DFT-PBEsol gives Al3 F18 Gd1 La2 in Immm, No. 71 a mean interatomic distance between gadolinium and its 6 nearest neighbouring atoms of 2.222 angstrom.